Simulation summary

Calculations on a substitutional Ba impurity at the La site in LaRu2P2 (I4/mmm, No. 139) (substitution level 1/5) with DFT-PBE yield a density of states N(E) averaged over approximately EF ± 0.4 eV of 0.511 states/eV per atom.
With DFT-PBEsol, we obtain for Y3Pd4 (R-3) a density of states N(E) averaged over approximately EF ± 0.4 eV of 0.517 states/eV per atom.
Calculations on C substituting for N (site 3 of 3) in HfTi4N5 (R-3m) (6.67% C) with AM05 yield a density of states N(E) averaged over approximately EF ± 0.4 eV of 0.393 states/eV per atom.
With PBE+D3(BJ), we obtain for a substitutional As impurity at the Te site (site 3 of 3) in Ti4S2Se3Te3 (P3m1, No. 156) (substitution level 1/9) a density of states N(E) averaged over approximately EF ± 0.4 eV of 0.677 states/eV per atom.
Calculations on a neutral Se antisite on the S site (next to 1 Nb and 2 W) in a sheet of NbWS2Se2 (36 atoms per supercell) with DFT-r2SCAN yield a density of states N(E) averaged over approximately EF ± 0.4 eV of 0.440 states/eV per atom.
Calculations on Pt2SSe2Te (P3m1, No. 156) with PBE+D3(BJ) yield a density of states N(E) averaged over approximately EF ± 0.4 eV of 0.298 states/eV per atom.
With DFT-PBE, we obtain for a neutral N-on-C antisite in TiNb2CN2 (P-3m1) (24-atom cell) a density of states N(E) averaged over approximately EF ± 0.4 eV of 0.429 states/eV per atom.
With WC, we obtain for NbW2Mo (Pmmm, No. 47) a density of states N(E) averaged over approximately EF ± 0.4 eV of 0.461 states/eV per atom.
With SCAN, we obtain for a neutral N-site vacancy (next to 6 Hf) in ordered Hf0.8Ti0.2N (C2/m, No. 12) (30 atoms per supercell) a density of states N(E) averaged over approximately EF ± 0.4 eV of 0.352 states/eV per atom.
Calculations on P substituting for S (next to 1 Cu and 3 Zn) in CuZnS2 (P3m1) (under +2% of biaxial strain in the (0001) plane, 25% P) with DFT-PBEsol yield a density of states N(E) averaged over approximately EF ± 0.4 eV of 0.664 states/eV per atom.
Calculations on a neutral S-site vacancy (site 4 of 4) in NbW2SnS8 (P-6m2, No. 187) (36 atoms per supercell) with LAK (remark: doubtful: the cells may differ in a second way, such as a distortion that only some of them made, so their differences needn't come from the stated change) yield a density of states N(E) averaged over approximately EF ± 0.4 eV of 0.221 states/eV per atom.
Calculations on a neutral Sn antisite on the Mg site in D019 Mg3Sn (24 atoms per supercell) with DFT-r2SCAN yield a density of states N(E) averaged over approximately EF ± 0.4 eV of 0.366 states/eV per atom.